| crystal | symmetry | method | result |
|---|---|---|---|
| monoclinic Ag2HgSiSeS3 | Cm | r²SCAN | average Bader charge of Ag 0.43 e; average Bader charge of Hg 0.58 e; average Bader charge of Si 2.55 e; average Bader charge of Se -0.82 e; average Bader charge of S -1.06 e |
| monoclinic PbTe5O11 | C2/c | r²SCAN | calculated min. direct gap 3.61 eV; calculated band gap with SOC 3.46 eV |
| KPb2CrBr8 | P2/m | r2SCAN+U+rVV10 | ΔE_f -1.11 eV per atom |
| tetragonal Y2SnTe | I41/amd | r2SCAN+rVV10 | density of states at the Fermi level 0.15 per eV per atom |
| SnSe2 | Ibam | r2SCAN+rVV10 | 5s-projected electron count per Sn site in the occupied bands 1.3; band center ε_5s − E_VBM of occupied Sn states -7.60 eV; 5p-projected electron count per Sn site in the occupied bands 2.0; 4p-projected electron count per Se site in the occupied bands 4.5; band center ε_4p − E_VBM of occupied Se states -1.84 eV |
| hexagonal Pd2ZrIn | P63/mmc | r²SCAN | lightness (L*) 76; a* (CIELAB colour) -7; CIELAB b* (+ yellow, − blue) 2; CIELAB chroma 8 |
| monoclinic Tl3U2PuSe6 | C2/m | r2SCAN+rVV10 | shortest U–Se bond length 2.93 Å; shortest Pu–Se bond length 2.94 Å; shortest Tl–Se bond length 3.30 Å |
| YPtBi | F-43m | r2SCAN+rVV10 | shear modulus of elasticity 48.0 GPa; Young's modulus (Y) 124 GPa; Poisson's ratio 0.30; ρ_calc 11 g/cm3; B 101 GPa; universal anisotropy 0.00 |